YZrSe3(010) (P2_1/m) (3.8 Å film) was studied in HISS, where its calculated smallest valence-to-conduction band gap at the same k-point equals 1.080 eV.
The (010) surface of La3PAs2 (Immm) (12.1 Å film) was studied in HSE06, where its calculated smallest valence-to-conduction band gap at the same k-point equals 0.145 eV.
In2PAs(010) (Pmn2_1) (17.0 Å film) was studied in HISS, where its calculated smallest valence-to-conduction band gap at the same k-point equals 1.597 eV.
Sc4GaN5 (Immm) was studied in SCAN+rVV10, where its calculated smallest valence-to-conduction band gap at the same k-point equals 1.224 eV.
In4AlP2Sb3 (C2) was studied in PBEsol+D3, where its calculated smallest valence-to-conduction band gap at the same k-point equals 0.234 eV.
Na2MgSnSe4(100) (I-4) (17.2 Å film) was studied in MS1, where its calculated smallest valence-to-conduction band gap at the same k-point equals 2.162 eV.
A (101) thin film of RbIF (about 8 Å thick (on the ordered crystal's own axes), with Cs for the outermost Rb) was studied in HISS, where its calculated smallest valence-to-conduction band gap at the same k-point equals 3.183 eV.
Within SOGGA, Mg2HgZn2Se5(100) (I-4m2) (8.3 Å film) is found to have a calculated smallest valence-to-conduction band gap at the same k-point of 1.371 eV.
The (010) surface of RbSnCl3 (Amm2) (19.0 Å film) was studied in MS0 (remark: doubtful: the cells may differ in a second way, such as a distortion that only some of them made, so their differences needn't come from the stated change), where its calculated smallest valence-to-conduction band gap at the same k-point equals 2.106 eV.
GaAl2P2Sb (Cm) was studied in optB86b-vdW, where its calculated smallest valence-to-conduction band gap at the same k-point equals 0.876 eV.
Within HSE06, a (001) thin film of Rb2HgGeSe4 (about 14 Å thick (on the ordered crystal's own axes), with Te for the outermost Se) (remark: doubtful: the cells may differ in a second way, such as a distortion that only some of them made, so their differences needn't come from the stated change) is found to have a calculated smallest valence-to-conduction band gap at the same k-point of 1.425 eV.
The (100) surface of Pb4SSe3 (P21/m) (8.6 Å film) was studied in HISS, where its calculated smallest valence-to-conduction band gap at the same k-point equals 1.923 eV.